{"compound": "TS2 for cleavage of the Sc–N bond of the ScN model cluster ScF2(H2O)-NHSc(OH)2(H2O) by H3PO4 in water", "system": "3 further explicit waters, etchant at 1 mol/L, a path on which the metal first binds the new group; at this point: Sc-N breaks and H transfer", "method": "ωB97M-V/SMD//B3LYP-D4", "Sc-N Wiberg bond order (bond to the leaving group)": 0.11, "partial charge on the central Sc from IAO population analysis [e]": 1.46, "charge of the departing N atom in the intrinsic atomic orbital basis [e]": -0.99}
{"compound": "amorphous 1:3:2 indium-gallium-zinc oxide", "system": "O atom (bonded to 1 Ga and 3 Zn; 2.84 Å from the defect) at an O vacancy (charge 0; the missing O was bonded to 2 Ga and 2 Zn; nearest metals Zn at 1.5 Å, Ga at 1.5 Å, Zn at 2.3 Å, Ga at 2.3 Å and Ga at 3.5 Å)", "method": "HSE06 on r²SCAN geometries", "remark": "such values missed their lab check; a learned potential made the glass", "oxygen-17 quadrupolar coupling C_Q [MHz]": 2.73}
{"compound": "freestanding Al2O3 thin film with (-201) surfaces and 6 cation layers derived from the bulk θ structure (C2/m)", "system": "indices based on a 11.8 × 2.9 × 5.6 Å unit cell, 2×1 supercell, coverage of 2 H2O per 41 Å² on each side", "method": "PBEsol on r²SCAN+rVV10 geometries", "remark": "not checked against measurements", "excess energy over the bulk corundum-type α phase (space group R-3c) and isolated H2O at 0 K [meV per cation]": 74.8, "E(parent) − E(α, corundum, R-3c) [meV per cation]": 94.7}
{"compound": "Al1 N1", "system": "(Si_{Al}–N_{i}) defect complex, charge -1, spin 1/2, about C1 symmetry, nucleus: Si with 4 N at 1.71 to 1.85 Å, part of the defect and with the most spin", "method": "r²SCAN on HSE06 geometries", "remark": "this charge is never the stable one", "integrated spin magnetization in the atom's Voronoi volume [electrons]": 0.315}